Simulation summary

According to rev-vdW-DF2, the band of the O-H stretch of hydrogen-bonded OH bonded to Si (one mode per cell) at the reacting site after the step O-H* + O-SiH3* → (O)2SiH2* + H2 (earlier: SiH3(NiPr2) binds at O-H and loses NiPr2 as HNiPr2) on a-SiO$_2$ (4.1 OH/nm²) (slab model with a cell area of 1.5 nm²) (remark: not checked against measurements; one small patch, and a learned potential made the glass; the product may have lower forms) has an infrared intensity (per cell, field normal to the surface) of 0.3 km/mol.
According to r2SCAN+rVV10, the band of the antisymmetric C-H stretch of CH3 bonded to Si (2 modes per cell) at the reacting site after the step SiH3CH3(g) → SiH2CH3* + H* (at the two atoms of one dimer (bare Si and bare Ge)) on pristine Si(001)(2×1) (slab model with a cell area of 2.4 nm²) (remark: not checked against measurements; this method's intensities are noisy on Si and Ge, and weak ones by twofold or more; the product may have lower forms) has an infrared intensity (per cell, field normal to the surface) of 1.7 km/mol.